Formula	Case	Theory	Remark	Shortest distance from the molecule's La to an inhibitor's H [Å]	Height of the precursor's La above the undisturbed layer's top heavy atom [Å]	Net Bader charge of the adsorbed molecule [e]
bare TiN(100)	tris(cyclopentadienyl)lanthanum adsorbed on a full inhibitor layer of butanethiol (bound by BuSH → C4H9S* + ½ H2; 5.6 per nm²), 1.78 nm² cell	r2SCAN+rVV10	the reference layer relaxed to a lower form	2.83	3.3	0.00